Within r²SCAN+U, CoO<sub>7</sub>P<sub>2</sub> [P2<sub>1</sub>, No. 4] is found to have a largest sphere-integrated spin magnetic moment of 0.94 μ_B and an E(best non-AM order) − E(best AM order) of -0.6 meV per magnetic atom.
Within r²SCAN+U, Bi<sub>2</sub>MnO<sub>8</sub>Te [C2/m, No. 12] is found to have a largest sphere-integrated spin magnetic moment of 3.35 μ_B.
MnN (manganese mononitride) [P6<sub>3</sub>/mmc, No. 194] was studied in r²SCAN, where its largest sphere-integrated spin magnetic moment equals 3.20 μ_B. In the lab, MnN (θ, tetragonally distorted rocksalt, I4/mmm) shows an ordered moment of 3.3 μB (for Mn, 298 K, neutron powder diffraction).
Within r²SCAN, CuFS [P-1, No. 2] is found to have a largest sphere-integrated spin magnetic moment of 0.44 μ_B.